Computed values

Mg2TiPN4 (space group Fmm2) was studied in HSE06 (remark: doubtful: it includes the strain energy of another functional's geometry), where its ΔH_f equals -1.01 eV/atom.
the Mo-W-Pt-Cu compound Mo2WPt6Cu3 (space group Cmmm) ((001)-plane biaxial strain: -2%) was studied in PBEsol, where its calculated bandgap energy equals 0.00 eV.